Calculated properties

amorphous InGaZnO$_4$ with a low mass density of 5.53 g cm⁻³, Ga atom (bonded to 4 O; 3.68 Å from the defect) at an O vacancy holding two H (charge 0; as two H on metals; the missing O was bonded to 2 In, 1 Ga and 1 Zn; nearest metals Ga at 1.7 Å, Zn at 2.1 Å, In at 2.5 Å, In at 2.8 Å and Ga at 2.9 Å) by r2SCAN (remark: such values missed their lab check; a learned potential made the glass) => ⁷¹Ga QCC (C_Q) -7.7 MHz, quadrupolar asymmetry 0.28
amorphous Al$_2$O$_3$ with 7.2 OH per 100 Å² of surface, reaction Mo(MeCp)(CO)2(NO) → Mo(MeCp)(CO)(NO)* + CO (Mo(MeCp)(CO)2(NO) = dicarbonyl(methylcyclopentadienyl)(nitrosyl)molybdenum) at a full inhibitor layer of (dimethylamino)trimethylsilane (bound by SiMe3(NMe2) + H* → SiC3H9* + C2H7N; 2.7 per nm²), 1.11 nm² cell by r2SCAN+rVV10 (remark: an unconfirmed saddle; one patch of a glass that a learned potential made; the slab has a lower form) => transition-state Mo–O distance (reacting atoms) 2.51 Å, transition-state Mo–C distance (reacting atoms) 3.01 Å
N on O's site in amorphous In-Ga-Zn oxide (In:Ga:Zn = 2:1:3), at an O site originally bonded to Zn at 1.98 Å, Zn at 2.02 Å, In at 2.07 Å, In at 2.23 Å by HISS (remark: a learned potential made the glass; not checked against measurements, and a related check on crystals missed; a single hole may be bound too weakly; one site in one model) => (+/0) CTL below the CBM 1.48 eV, (0/-) CTL below the CBM 1.35 eV, (+/0) CTL above the VBM 1.69 eV, (0/-) CTL above the VBM 1.81 eV
tetragonal pentamolybdenum trisilicide (space group I4/mcm, no. 140) by PBEsol (remark: not checked against measurements) => square of the intraband plasma energy along the a axis 12.0 eV², (ħω_p,c)² 10.3 eV²
gaseous La(OMe)3, name: trimethoxolanthanum by binary-encounter-Bethe (BEB) theory on Hartree-Fock orbitals with an ωB97M-V threshold (remark: not checked against measurements; Hartree-Fock's electronic state may differ from DFT's) => k$_{ion}$ (Maxwellian electrons, k$_{BT}$ = 2 eV) 4.1e-16 m³/s, k$_{ion}$ (Maxwellian electrons, k$_{BT}$ = 3 eV) 3.3e-15 m³/s, k$_{ion}$ (Maxwellian electrons, k$_{BT}$ = 5 eV) 2.2e-14 m³/s, k$_{ion}$ (Maxwellian electrons, k$_{BT}$ = 10 eV) 1.2e-13 m³/s
gaseous SiF, name: fluorosilylidyne radical by r2SCAN-D4//ωB97X-D3(BJ) (remark: not checked against measurements) => IP_vert 7.66 eV, EA_vert 0.97 eV, negative-ion vertical detachment energy 1.10 eV
gas-phase dissociation InH2(OEt)⁺ → InH2 + OEt⁺ (rearranged) by ωB97M-V//ωB97X-D3(BJ) (remark: not checked against measurements) => D(0 K) 0.96 eV
bare monoclinic HfO$_2$(001) substrate, ordered monolayer of the sulfonic acid C8H18O3S (R-SO3H → RSO3* + H*, R = octyl, H* on a surface anion), 2.53 molecules per nm², 2 per cell by optB88-vdW on rev-vdW-DF2 geometries (remark: not checked against measurements; includes a rearrangement of the surface) => ΔE$_{rxn}$ per molecule (vs uncoated surface + gas, negative if favourable) -3.90 eV